PET-MAD-S 1.6 (machine-learned potential) run on Hf₄S₄Te₃Se, two-dimensional crystal (remark: doubtful: the cell and its end members may not have kept one structure) finished: ΔE_mix vs. isostructural 2D HfSSe and 2D HfSTe = -0.744 meV/atom
GGA-PBE run on Hf₂S₂TeSe, two-dimensional crystal finished: ΔE_mix vs. isostructural 2D HfSSe and 2D HfSTe = 3.404 meV/atom
GGA-PBE run on Hf₄S₄TeSe₃, two-dimensional crystal (remark: doubtful: it includes the strain energy of another functional's geometry) finished: ΔE_mix vs. isostructural 2D HfSSe and 2D HfSTe = -0.767 meV/atom